First-principles data

compound  symmetry  case  experimental value  theory  result
4H diamond (C)  -  uniaxially strained by +0.8% along [0001]  unstrained C (diamond, Fd-3m): refractive index = 2.417 (average index); unstrained C (graphite, P63/mmc): size of the birefringence = 0.5 (single crystal); unstrained C (phase not stated): electronic permittivity = 5.5  DFT (LDA)  ⟨ε∞⟩ 5.794; mean long-wavelength refractive index 2.407; Δn (ne − no) 0.064
orthorhombic NbTa2VO8  Cmm2, #35  under biaxial strain of -1% in the (001) plane  -  DFT-PBEsol  unit-cell edge length a 6.664 Å; unit cell dimension b 6.728 Å; lattice parameter c 6.025 Å; density 7.791 g/cm3; mean NN distance 1.985 Å; d_min(O–first shell) 1.974 Å